Computed values

Crystal & Case & Theory & Remark & net areal density of Ni atoms added per cycle at 200 °C [atoms/nm²] & net areal density of Si atoms added per cycle at 200 °C [atoms/nm²] & net areal density of Ni atoms added per cycle at 300 °C [atoms/nm²] & net areal density of Si atoms added per cycle at 300 °C [atoms/nm²] \\
\hline
thermal ALD of NiSi2 on Si-terminated NiSi2(111) from Ni(dmap)2, then SiH4 & doses: 10 Pa for 2 s then 100 Pa for 10 s, with 5 s purges, dmap: 1-dimethylamino-2-propoxide & a mean-field microkinetic model on r2SCAN+rVV10//rev-vdW-DF2 (worse than guessing on published processes) & this model missed its lab check; growth from the precursor alone may be false; the model has no sink for the precursor's carbon, so any that stays limits growth; saturation is unsure, as dense layers rebuild the surface; no growth of NiSi2, with solid SiO2 favoured; that may be false, as this functional puts deposition too far uphill; not yet steady & 0.00 & 0.011 & 0.034 & 0.068 \\